First-principles data

1. a 5-atom Ag cluster on bare CoSi2(111), ending in a Si-Co-Si trilayer, lowest form found, unreacted with the surface: RPBE (remark: the same calculation in r2SCAN+rVV10 missed its lab check) binding energy per atom against isolated adatoms (positive if bound) -0.30 eV, energy to detach one atom as an isolated adatom -0.30 eV, energy per atom relative to the bulk metal -0.06 eV, binding energy per atom against free atoms (positive if bound) 2.07 eV, energy to split into adsorbed clusters of 3 and 2 atoms -0.14 eV